Simulation summary

At the LDA level, the polar Pca2₁ phase of Hf$_{0.5}$Zr$_{0.5}$O$_{2}$ with 12.5 cat.% Ce ((001) thin film, in-plane biaxial strain +2%, one Hf$_{14}$Zr$_{14}$Ce$_{4}$O$_{64}$ quasirandom supercell, homogeneous ferroelectric switching along the polar/spacer layer-exchange path) (remark: not checked against measurements) shows a barrier height for polarization switching of 22.4 meV per formula unit, an energy of the switched state relative to the initial state, with the dopant sites unchanged of 3.9 meV per formula unit and a c-axis spontaneous polarization, half the polarization change on switching of 44.9 μC/cm2.